First-principles data

* O3OsSr(010) slab in No. 62, half a plane of Os termination above O: DFT-r2SCAN out-of-plane displacement of outer osmium atoms (positive away from the slab centre) -0.18 Å
* β-GeSe2 in P21/c, F on Se's site, site 4e at 0.23 0.12 0.9, in the growth that favours it most: r2SCAN+rVV10 with HSE06 band edges defect formation energy at the valence band maximum (q = +1) 0.03 eV, defect formation energy at the valence band maximum (q = 0) 0.99 eV, defect formation energy at the valence band maximum (q = -1) 2.34 eV
* Ba2MnO3(010) slab in No. 15, 2 Ba termination above 2 O, from the bulk band edges: r2SCAN+U ionization potential 2.1 eV
* BaF4GeO in No. 57, O_{i}: DFT-HSE06 (+1/+2) charge transition level above the VBM 0.15 eV, (+1/+2) charge transition level below the CBM 6.13 eV, (0/+1) charge transition level above the VBM 1.27 eV, (0/+1) charge transition level below the CBM 5.01 eV, (-2/0) charge transition level above the VBM 3.65 eV, (-2/0) charge transition level below the CBM 2.63 eV
* zinc-blende cadmium telluride in No. 216, Ga_{Cd}–V_{Cd} pair: DFT-r2SCAN E_b (Ga_{Cd}^{+1} + V_{Cd}^{0} -> (Ga_{Cd}-V_{Cd})^{+1}, positive = bound) 0.20 eV, E_b (Ga_{Cd}^{+1} + V_{Cd}^{-2} -> (Ga_{Cd}-V_{Cd})^{-1}, positive = bound) 0.63 eV
* AgAl0.9In0.1Te2 in No. 122, randomly mixed alloy: r2SCAN+rVV10 formation enthalpy -0.4 eV atom⁻¹
* AuBiNa2(100) slab in No. 63, Na termination above AuBi, from the bulk band edges: DFT-HSE06 CBM depth below vacuum 1.9 eV
* monoclinic hafnium oxide, V_{Hf}: DFT-r2SCAN (remark: the host may rearrange around v_Hf(-1); v_Hf(-4) may not be converged) (-4/-1) charge transition level above the VBM 1.25 eV